Calculated properties

According to a learned potential, on a structure that the potential relaxed and DFT didn't, Li9BN4 (P2/m) has a MLIP-relaxed volume (no DFT relaxation) of 9.64 Å3/atom, a ΔE<sub>f</sub> with both energy and relaxation from an ML potential instead of DFT of -0.620 eV atom⁻¹ and a MLP-predicted formation energy with respect to competing phases for a structure relaxed by the MLP only, without DFT of 35 meV atom⁻¹.

At the a learned potential, on a structure that the potential relaxed and DFT didn't level, LiCoGe<sub>2</sub> (Fm-3m, no. 225) shows a MLIP-relaxed volume (no DFT relaxation) of 12.79 Å3/atom, a ΔE<sub>f</sub> with both energy and relaxation from an ML potential instead of DFT of -0.144 eV atom⁻¹ and a MLP-predicted formation energy with respect to competing phases for a structure relaxed by the MLP only, without DFT of 125 meV atom⁻¹.

According to a learned potential, on a structure that the potential relaxed and DFT didn't, BaMnO2 (I-42d) has a MLIP-relaxed volume (no DFT relaxation) of 16.53 Å3/atom, a ΔE<sub>f</sub> with both energy and relaxation from an ML potential instead of DFT of -2.399 eV atom⁻¹ and a MLP-predicted formation energy with respect to competing phases for a structure relaxed by the MLP only, without DFT of 99 meV atom⁻¹.